DFT results

* (11-20) AgZnGa surface (space group P3m1), 4.4 Å slab: DFT (r2SCAN) N(E) within ~0.2 eV of EF 0.305 states/eV per atom